compound & symmetry & system & method & remark & result \\
\hline
Pd$_2$Au$_2$Zn & I4/mmm & - & r2SCAN+SOC & - & calculated band-gap energy 0.00 eV \\
CaMgGa3 & I-4m2 & - & vdW-DF3-opt1 & - & density of states within about 0.2 eV of the Fermi energy 0.246 states/eV per atom \\
cupric oxide (CuO) & F-43m & -1.2% uniaxial strain parallel to [110] & MS-B86bl & - & density of states within about 0.2 eV of the Fermi energy 1.199 states/eV per atom; ⟨v$_F$⟩ 2.763 10⁵ m/s; E$_{strained}$ − E$_{unstrained}$ -0.004 meV per atom; σ (uniaxial, tension positive) -0.241 GPa \\
Ti2In2N & R-3m & - & DFT-PBEsol & - & calculated band-gap energy 0.00 eV \\
LiAgZnGeTe4 & I-4 & - & MACE-MPA-0 (machine-learned potential) & - & transverse elastic wave velocity in the polycrystal 1.461 km s⁻¹; Debye temperature (elastic) 155.5 K \\
Zn$_2$Ge$_2$PAs$_3$ & C2 & - & MACE-MPA-0 (machine-learned potential) & - & volume per atom 22.6 Å³ per atom \\
Y$_3$Sc$_2$InN$_6$ & P4/mmm & - & DFT-PBEsol & - & formation enthalpy -1.51 eV/atom \\
PdPt3Ag2Ga2 & I4mm & - & DFT-r2SCAN & - & density 14.16 g/cm^3; mean nearest-neighbour (NN) spacing 2.663 Å; cell parameter a 4.106 Å; c-axis lattice parameter 14.56 Å; average nearest-neighbor distance around Pt (CN = 13) 2.831 Å; average nearest-neighbor distance around Pd (CN = 13) 2.827 Å \\
InGa2P3 & Imm2 & - & DFT-HSE06 & - & calculated band-gap energy 2.17 eV \\
La3Ga2 & I4/mmm & - & DFT-PBEsol & - & ρλ along the c-axis 24.07 10⁻¹⁶ Ω m² \\
TaTiGe$_2$Si$_2$ & Amm2 & - & PET-MAD-S 1.6 (machine-learned potential) & - & formation enthalpy -0.24 eV/atom \\
Ag$_2$Na$_3$H$_5$ & C2/m & - & DFT-HSE06 & without LO-TO splitting & ω$_{max}$(Γ) 1412 cm-1 \\
Pd$_2$P & Fm-3m & - & DFT-r2SCAN & - & volume per atom 15.4 Å³ per atom \\
CsRbHfBr$_6$ & I-4 & - & DFT-PBEsol & doubtful & hole effective mass (harmonic mean over directions) 1.183 m0 \\
MgZnSe$_2$ & R3m & -3.6% (0001) biaxial strain & PBEsol+U & - & calculated band-gap energy 1.87 eV \\
Mg$_3$Ga$_2$O$_6$ & R3m & - & DFT-r2SCAN & without LO-TO splitting & ω$_{max}$(Γ) 706 cm-1 \\